| formula | space group | method | remark | ΔHf [eV atom⁻¹] | experiment |
|---|---|---|---|---|---|
| BaPo | Fm-3m | SCAN+rVV10 | doubtful: it includes the strain energy of another functional's geometry | -1.7 | - |
| intermetallic Y8Co3IrPd2 | Pm | HSE06 | - | -0.4 | - |
| ScSbTe | Pnma | PET-OMAD-S (machine-learned potential) | - | -0.9 | - |
| Cs3Ag2Cl3Br2 | I4/mmm | PET-OMat-S (machine-learned potential) | - | -1.4 | - |
| K2SBrCl5 | I4mm | PBEsol | - | -1.0 | - |
| ordered AgTe1.5S0.5 | Cc | PBEsol | - | 0.0 | - |
| intermetallic Ru4Co3NiAl8 | I4/mmm | r²SCAN | - | -0.7 | - |
| Ir3SeSTe4 | Cm | MS1 | doubtful: it includes the strain energy of another functional's geometry | -0.3 | - |
| intermetallic Sc3Pd2Al3Ga | P-6 | r²SCAN | - | -0.9 | - |
| Sc4Hf4CoIr3Cu4 | P-43m | PET-OMat-S (machine-learned potential) | - | -0.6 | - |
| ScHfP2 | R-3m | r2SCAN+SOC | doubtful: it includes the strain energy of another functional's geometry | -1.6 | - |
| calcium scandium selenide Ca2Sc3Se6 | C2/m | PBEsol | - | -1.9 | - |
| KNaTaNbO6 | Pmmm | HSE06 | - | -2.7 | - |
| Cr2Co5Ir | I4/mmm | MACE-MPA-0 (machine-learned potential) | - | 0.0 | - |
| SrAg2Zn | R3m | r2SCAN+rVV10 | - | -0.2 | - |
| TiMn3Co4 | Im-3m | PBEsol | - | -0.1 | - |
| BaCuAs | I41md | HSE06 | - | -0.9 | - |
| intermetallic RuNi2Cu | R3m | GAM | doubtful: it includes the strain energy of another functional's geometry | 0.2 | - |
| ordered Ta0.75Nb0.25Co3 | Im-3m | MACE-MPA-0 (machine-learned potential) | - | -0.2 | - |
| K2TaBr4I2 | I4/mmm | PET-MAD-S 1.6 (machine-learned potential) | - | -1.4 | - |
| ordered Rh7Si0.5Ge0.5 | Fmm2 | TM | doubtful: it includes the strain energy of another functional's geometry | -0.2 | - |
| intermetallic NbCo2 | P6_3/mmc | PBEsol | - | -0.2 | NbCo2 (Fd-3m): formation enthalpy -13.7 kcal/mol, or -0.198 eV/atom (298 K) |
| Ga3Al2SbN3As3 | P31m | PET-MAD-S 1.6+D3(BJ) (machine-learned potential) | - | -0.1 | - |
| ZnCdN12 | P1 | PET-OMAD-S (machine-learned potential) | - | 0.3 | - |
| cobalt molybdenum tungsten silicide Co10MoWSi8 | I4/mmm | BEEF-vdW | doubtful: it includes the strain energy of another functional's geometry | -0.3 | - |
| Ge4Zn2O4Br3Cl | P1 | GAM | doubtful: it includes the strain energy of another functional's geometry | -1.0 | - |
| potassium platinum iodide K2PtI4 | P4/mmm | PBEsol | - | -1.0 | - |
| beta-ZnP2 | - | LDA | doubtful: it includes the strain energy of another functional's geometry | -0.2 | ZnP2 (tetragonal, P41212): formation enthalpy -101.7 kJ/mol, or -0.3513 eV/atom (298 K) |
| Ti2MoGe2 | P4/mbm | HSE06 | doubtful: it includes the strain energy of another functional's geometry | -0.6 | - |
| Cd3Zn2S2Se3 | R3m | PBEsol | - | -0.6 | - |
| strontium scandium phosphide SrScP | P4/nmm | r2SCAN+SOC | - | -1.1 | - |
| Ta3C2 | R-3m | r²SCAN | - | -0.7 | - |